Simulation summary

Q: What does DFT-r2SCAN give for the (0 1 0) surface plane of In1 O4 V1 (space group P-1)?
A: The surface energy is 0.6 J/m2.

Q: What does DFT-r2SCAN give for the (1 0 0) surface plane of Fe3 Mn1 V4 (space group P-4m2)?
A: The surface energy is 2.4 J/m2.

Task: estimate the DFT-r2SCAN result for the (1 0 5) surface plane of Co1 Fe6 Rh2 (space group I4/mmm).
Answer: surface energy 2.6 J/m2

Task: estimate the r2SCAN+rVV10 result for the (001) surface of ScHg2Sn (space group I4/mmm).
Answer: surface energy 0.5 J/m2

Task: estimate the DFT-r2SCAN result for the (1 0 1) surface plane of Na7 O6 V1 (space group P42/nnm) (remark: may be polar).
Answer: surface energy 0.5 J/m2

Q: What does DFT-r2SCAN give for the (2 1 0) surface plane of Pd6 Se1 (space group Pnma)?
A: The surface energy is 0.9 J/m2.

Task: estimate the DFT-r2SCAN result for the (1 0 1) surface plane of Al1 Ge1 Li1 Se4 (space group I-4) (remark: perhaps lowered by a distortion).
Answer: surface energy 0.5 J/m2

Task: estimate the DFT-r2SCAN result for the (1 5 1) surface plane of Cd1 F6 Hg2 (space group Cmce) (remark: perhaps lowered by a distortion).
Answer: surface energy 0.5 J/m2

Task: estimate the r2SCAN+D4 result for the (1 0 0) surface plane of S (space group I41/acd).
Answer: surface energy 0.1 J/m2

Q: What does DFT-r2SCAN give for the (1 1 0) surface plane of Al1 La1 O6 Sr1 Ti1 (space group F-43m) (remark: may be polar)?
A: The surface energy is 4.2 J/m2.

Q: What does DFT-r2SCAN give for the (10-11) surface plane of Mo1 Nb7 S4 Te12 Ti2 (space group P-6m2)?
A: The surface energy is 0.7 J/m2.

Q: What does DFT-PBEsol give for the (211) surface of Co6PdPt (space group Fm-3m)?
A: The surface energy is 2.6 J/m2.

Q: What does DFT-PBEsol give for the (0 3 1) surface plane of Fe3 Nb2 Ru2 Sb5 Ti3 (space group Imm2)?
A: The surface energy is 1.9 J/m2.

Task: estimate the r2SCAN+rVV10 result for the (0 0 1) surface plane of orthorhombic WTe2.
Answer: surface energy 0.2 J/m2

Q: What does DFT-r2SCAN give for the (1 -1 0) surface plane of β-BiTaO4?
A: The surface energy is 0.8 J/m2.

Task: estimate the r2SCAN+rVV10 result for the (10-17) surface plane of Pb1 Sn1 Te2 (space group R-3m).
Answer: surface energy 0.4 J/m2

Task: estimate the DFT-r2SCAN result for the (11-20) surface plane of Ca1 Ga3 Pd4 (space group P63/mmc).
Answer: surface energy 1.1 J/m2

Task: estimate the DFT-r2SCAN result for the (0001) surface plane of Ge4 In4 Li4 Sr1 (space group P-3m1).
Answer: surface energy 0.5 J/m2

Q: What does r2SCAN+rVV10 give for the (2 0 -1) surface plane of Co2 H1 Mn1 O6 (space group Cm)?
A: The surface energy is 1.2 J/m2.

Task: estimate the DFT-r2SCAN result for the (10-10) surface plane of Al1 Mn3 Nb2 (space group P63/mmc).
Answer: surface energy 2.3 J/m2

Task: estimate the r2SCAN+rVV10 result for the (3 0 -1) surface plane of Cd1 Se2 Te1 Zn2 (space group Cc).
Answer: surface energy 0.4 J/m2

Q: What does r2SCAN+U give for the (100) surface of ZnMn2(PO4)2·H2O (space group P21/c)?
A: The surface energy is 0.6 J/m2.

Q: What does DFT-r2SCAN give for the (1 1 3) surface plane of Co2 Li1 Mg1 Mn4 S8 (space group P-42m)?
A: The surface energy is 0.8 J/m2.

Q: What does DFT-r2SCAN give for the (1 0 2) surface plane of Co1 Cr1 Si2 Y1 (space group P4/nmm)?
A: The surface energy is 1.9 J/m2.

Task: estimate the DFT-r2SCAN result for the (1 0 0) surface plane of Ag2 O3 Si1 (space group Cmc21).
Answer: surface energy 0.4 J/m2

Q: What does DFT-r2SCAN give for the (0001) surface plane of Co7 H1 (space group R-3m)?
A: The surface energy is 1.1 J/m2.

Task: estimate the DFT-r2SCAN result for the (2 1 1) surface plane of Fe2 Sc1 (space group Fd-3m).
Answer: surface energy 2.1 J/m2

Task: estimate the DFT-r2SCAN result for the (110) surface of TiMn4Co8Si3 (space group Pm-3m).
Answer: surface energy 2.4 J/m2

Q: What does r2SCAN+U give for the (110) surface of Ni3MnFe2O8 (space group Imma)?
A: The surface energy is 1.7 J/m2.

Q: What does DFT-r2SCAN give for the (10-10) surface plane of Hf1 N1 (space group P63/mmc)?
A: The surface energy is 2.2 J/m2.

Task: estimate the DFT-r2SCAN result for the (1 1 2) surface plane of La2 Sr1 Te4 (space group I-42d).
Answer: surface energy 0.5 J/m2

Task: estimate the DFT-r2SCAN result for the (1 0 -1) surface plane of Ba2 Mn2 O5 (space group C2).
Answer: surface energy 1.0 J/m2